First-principles data

- CoNiAl₂ in P4/mmm: PBE ΔEf -0.61 eV per atom
- GeSi₂C₂Sn in Imm2: WC (remark: doubtful: it includes the strain energy of another functional's geometry) ΔEf 0.19 eV per atom